DFT results

Q: What does DFT (LDA) give for orthorhombic Lu2Ir5B4 (space group Fmmm, #69)?
A: The DOS within ~0.4 eV of EF is 0.270 states/eV per atom.

Q: What does DFT (PBEsol) give for Pd6Au5In (space group P2/m) (remark: doubtful: the average over energy may be far from the value at the Fermi level itself, and can even change the other way)?
A: The DOS within ~0.4 eV of EF is 0.536 states/eV per atom.

Task: estimate the DFT (PBEsol) result for monoclinic CrWNi10 (space group Cm, #8).
Answer: DOS within ~0.4 eV of EF 1.448 states/eV per atom, DOS spin polarization near EF -6.19 % and maximum local spin moment 0.687 Bohr magnetons

Task: estimate the optB88-vdW result for trigonal HfZr3STe7 (space group P3m1, #156) ((0001)-plane biaxial strain: -1.6%).
Answer: DOS within ~0.4 eV of EF 0.321 states/eV per atom

Q: What does DFT (PBEsol) give for orthorhombic Cu5AuAg2In6Sn2 (space group Fmm2, #42) (remark: doubtful)?
A: The DOS within ~0.4 eV of EF is 0.300 states/eV per atom.

Task: estimate the HSE06+D3(BJ) result for TiSn3S2Se4Te2 (space group P3m1).
Answer: DOS within ~0.4 eV of EF 0.215 states/eV per atom

Task: estimate the hybrid DFT (HSE06) result for monoclinic AlZr5C6 (space group C2/m, #12).
Answer: DOS within ~0.4 eV of EF 0.272 states/eV per atom

Q: What does DFT (r2SCAN) give for rhombohedral Mg3Pb4S7 (space group R-3m, #166) (P = 3 GPa)?
A: The DOS within ~0.4 eV of EF is 0.038 states/eV per atom.

Q: What does DFT (PBEsol) give for orthorhombic WMoRuCo5 (space group Amm2, #38)?
A: The DOS within ~0.4 eV of EF is 0.904 states/eV per atom.

Task: estimate the DFT (PBEsol) result for Ti2Co8Zn3InGa2 (space group I4/mmm) (on the lattice of Ti2Rh8Zn3InGa2).
Answer: DOS within ~0.4 eV of EF 0.738 states/eV per atom

Q: What does DFT (r2SCAN) give for orthorhombic AgCu2GaS4 (space group Pmn2_1, #31)?
A: The DOS within ~0.4 eV of EF is 0.660 states/eV per atom.

Task: estimate the DFT (r2SCAN) result for monoclinic Co2CuPtTi2Si6 (space group Pm, #6) (with the lattice vectors of Co2CuPtNi2Si6).
Answer: DOS within ~0.4 eV of EF 0.390 states/eV per atom

Task: estimate the DFT (PBEsol) result for orthorhombic V2ZrPd4Ge2Si2 (space group Immm, #71) (with the lattice vectors of Hf2ZrPd4Ge2Si2).
Answer: DOS within ~0.4 eV of EF 0.687 states/eV per atom

Q: What does BLYP give for LaNbVSi2C (space group P4/mmm) (at 15 GPa)?
A: The DOS within ~0.4 eV of EF is 0.553 states/eV per atom.

Q: What does DFT (r2SCAN) give for orthorhombic V6Cr5Al (space group Immm, #71)?
A: The DOS within ~0.4 eV of EF is 0.890 states/eV per atom.

Q: What does PBEsol+SOC give for trigonal Zr2TiTaS8 (space group P-3m1, #164)?
A: The DOS within ~0.4 eV of EF is 0.310 states/eV per atom.

Q: What does HSE12 give for Pt7Ni5 (space group Pmm2)?
A: The DOS within ~0.4 eV of EF is 0.303 states/eV per atom, the DOS spin polarization near EF is -8.28 % and the maximum local spin moment is 1.430 Bohr magnetons.

Task: estimate the BEEF-vdW result for tetragonal Hf8Ru3Zn (space group P4/mmm, #123).
Answer: DOS within ~0.4 eV of EF 0.868 states/eV per atom

Task: estimate the DFT (LDA) result for UNi2Ge2 (space group I4/mmm) (+1% biaxial strain in the (100) plane).
Answer: DOS within ~0.4 eV of EF 1.738 states/eV per atom and maximum local spin moment 1.727 Bohr magnetons

Task: estimate the hybrid DFT (HSE06) result for trigonal CoPt2Ni9 (space group P-3m1, #164) ((0001)-plane biaxial strain: +1%).
Answer: DOS within ~0.4 eV of EF 0.295 states/eV per atom, DOS spin polarization near EF -39.50 % and maximum local spin moment 2.102 Bohr magnetons

Q: What does WC give for tetragonal Zr2ScFe2Cu (space group I4mm, #107) ((110)-plane biaxial strain: +3.6%)?
A: The DOS within ~0.4 eV of EF is 0.824 states/eV per atom.

Task: estimate the SOGGA result for orthorhombic Ca2Ni6Cu3Ag (space group Imm2, #44).
Answer: DOS within ~0.4 eV of EF 0.996 states/eV per atom

Q: What does rev-vdW-DF2 give for Sb4Se3 (space group R-3m)?
A: The DOS within ~0.4 eV of EF is 0.138 states/eV per atom.

Q: What does DFT (LDA) give for orthorhombic In4HgTe3 (space group Cmmm, #65)?
A: The DOS within ~0.4 eV of EF is 0.412 states/eV per atom.